a-SiO₂ slab with 4.1 surface OH per nm², MoF6 adsorbed on a full inhibitor layer of trimethoxy(propyl)silane (bound by Si(nPr)(OMe)3 + H* → SiC5H13O2* + CH4O; 2.8 per nm²), less one molecule per cell,, A = 1.45 nm² per cell; r²SCAN+rVV10 (remark: not checked against measurements; one patch of a glass that a learned potential made; the slab has a lower form); energy change on adsorption of the intact molecule (negative if bound): -0.57 eV
OH-covered Cu₂O(100) (5.6 bridging OH per nm²), a model for native Cu oxide, tricarbonyl(cycloheptatriene)molybdenum adsorbed, A = 1.43 nm² per cell; optB88-vdW//r²SCAN+rVV10 (remark: not checked against measurements); energy change on adsorption of the intact molecule (negative if bound): -0.99 eV
TiN(100) (clean surface), MoCl5 adsorbed on a full inhibitor layer of 1,2,4-triazole (bound by triazole → C2H2N3* + ½ H2; 5.6 per nm²), A = 1.78 nm² per cell; optB88-vdW//r²SCAN+rVV10 (remark: not checked against measurements; its electronic state is in doubt); energy change on adsorption of the intact molecule (negative if bound): -1.44 eV
a-TiO₂ slab with 4.1 surface OH per nm², tetrakis(dimethylamido)hafnium adsorbed on a full inhibitor layer of (dimethylamino)trimethylsilane (bound by SiMe3(NMe2) + H* → SiC3H9* + C2H7N; 3.4 per nm²), A = 1.46 nm² per cell; optB88-vdW//r²SCAN+rVV10 (remark: not checked against measurements; one patch of a glass that a learned potential made); energy change on adsorption of the intact molecule (negative if bound): -0.89 eV
a-Al₂O₃ slab with 7.2 surface OH per nm², (tert-butyl)phosphine adsorbed, A = 1.11 nm² per cell; optB88-vdW//r²SCAN+rVV10 (remark: not checked against measurements; one patch of a glass that a learned potential made; the slab has a lower form); energy change on adsorption of the intact molecule (negative if bound): -1.03 eV
bare C54-phase TiSi₂(001), MoCl5 adsorbed on a full inhibitor layer of (dimethylamino)trimethylsilane (bound by SiMe3(NMe2) → SiC3H9* + C2H6N*; 1.3 per nm²), A = 1.57 nm² per cell; rev-vdW-DF2//r²SCAN+rVV10 (remark: not checked against measurements; includes a rearrangement of the surface; the slab has a lower form); energy change on adsorption of the intact molecule (negative if bound): -6.43 eV
amorphous Si₃N₄, surface groups: 4.3 NH₂/nm² + 4.3 NH/nm², bis(diethylamino)silane adsorbed, A = 2.33 nm² per cell; rev-vdW-DF2//r²SCAN+rVV10 (remark: not checked against measurements; one patch of a glass that a learned potential made; the slab has a lower form); energy change on adsorption of the intact molecule (negative if bound): -0.81 eV
hydroxylated m-ZrO₂(1̄11) surface (4.5 bridging OH/nm²), HfCl4 adsorbed on a full inhibitor layer of butanethiol (bound by BuSH + OH* → C4H9S* + H2O; 3.0 per nm²), less one molecule per cell,, A = 1.33 nm² per cell; ωB97M-V//r²SCAN+rVV10 (remark: not checked against measurements); energy change on adsorption of the intact molecule (negative if bound): -3.01 eV
bare Ru(0001) surface, methoxo(methyl)bis(methylcyclopentadienyl)hafnium adsorbed on a full inhibitor layer of bis(dimethylamino)dimethylsilane (bound by SiMe2(NMe2)2 → SiC6H17N2* + ½ H2; 1.9 per nm²), less one molecule per cell,, A = 1.57 nm² per cell; optB88-vdW//r²SCAN+rVV10 (remark: not checked against measurements); energy change on adsorption of the intact molecule (negative if bound): -1.31 eV
bare Mo(110) surface, dicarbonyl(methylcyclopentadienyl)(nitrosyl)molybdenum adsorbed on a full inhibitor layer of bis(dimethylamino)dimethylsilane (bound by SiMe2(NMe2)2 → SiC6H17N2* + ½ H2; 2.0 per nm²), A = 1.54 nm² per cell; r²SCAN+rVV10 (remark: not checked against measurements); energy change on adsorption of the intact molecule (negative if bound): -0.70 eV
bare Cu(111) surface, dichlorobis(cyclopentadienyl)hafnium adsorbed on a full inhibitor layer of aniline (bound by aniline → C6H6N* + ½ H2; 5.4 per nm²), less one molecule per cell,, A = 1.48 nm² per cell; r²SCAN+rVV10 (remark: not checked against measurements); energy change on adsorption of the intact molecule (negative if bound): -0.65 eV
bare Co(0001), tetrakis(dimethylamido)hafnium adsorbed on a full inhibitor layer of aniline (bound by aniline → C6H6N* + ½ H2; 2.0 per nm²), less one molecule per cell,, 1.47 nm² cell; optB88-vdW//r²SCAN+rVV10 (remark: not checked against measurements; it binds more strongly between the inhibitors); energy change on adsorption of the intact molecule (negative if bound): -1.34 eV
a-WO₃ with 4.1 OH/nm² (W native oxide model), bis(ethylcyclopentadienyl)ruthenium adsorbed on a full inhibitor layer of trimethoxy(propyl)silane (bound by Si(nPr)(OMe)3 + H* → SiC5H13O2* + CH4O; 2.0 per nm²), A = 1.46 nm² per cell; r²SCAN+rVV10 (remark: not checked against measurements; one patch of a glass that a learned potential made); energy change on adsorption of the intact molecule (negative if bound): -0.78 eV
a-HfO₂ slab with 6.7 surface OH per nm², (cyclopentadienyl)trimethoxohafnium adsorbed, A = 1.19 nm² per cell; optB88-vdW//r²SCAN+rVV10 (remark: not checked against measurements; one patch of a glass that a learned potential made); energy change on adsorption of the intact molecule (negative if bound): -2.66 eV
bare W(110) surface, tetrakis(dimethylamido)molybdenum adsorbed on a full inhibitor layer of butanethiol (bound by BuSH → C4H9* + S* + ½ H2; 2.7 per nm²), A = 1.48 nm² per cell; optB88-vdW//r²SCAN+rVV10 (remark: not checked against measurements); energy change on adsorption of the intact molecule (negative if bound): -1.18 eV
4H-SiC(0001), with one OH on each top Si atom, MoO2Cl2 adsorbed, 0.98 nm² cell; HSE06-D3(BJ)//r²SCAN+rVV10 (remark: not checked against measurements; on the hexagonally stacked one of this polytype's two terraces); energy change on adsorption of the intact molecule (negative if bound): -0.51 eV